Simulation summary

Within a dielectric-dependent hybrid+SOC, the junction between β-Al<sub>0.25</sub>Ga<sub>1.75</sub>O<sub>3</sub> and β-Al<sub>0.75</sub>In<sub>0.5</sub>Ga<sub>0.75</sub>O<sub>3</sub>, pseudomorphic on β-Al<sub>1.25</sub>In<sub>0.5</sub>Ga<sub>0.25</sub>O<sub>3</sub>(010) is found to have a conduction band step from β-Al<sub>0.25</sub>Ga<sub>1.75</sub>O<sub>3</sub> to β-Al<sub>0.75</sub>In<sub>0.5</sub>Ga<sub>0.75</sub>O<sub>3</sub> of -0.234 eV, a calculated E<sub>g</sub>(β-Al<sub>0.25</sub>Ga<sub>1.75</sub>O<sub>3</sub>) of 5.20 eV and a calculated E<sub>g</sub>(β-Al<sub>0.75</sub>In<sub>0.5</sub>Ga<sub>0.75</sub>O<sub>3</sub>) of 4.96 eV. Within r2SCAN+rVV10, cubic Au (111) on trigonal Mg<sub>4</sub>Ta<sub>2</sub>O<sub>9</sub> (0001), lattice match 2 is found to have a shortest interatomic distance across the interface of 2.70 Å and a potential step due to the interface dipole of 0.725 eV.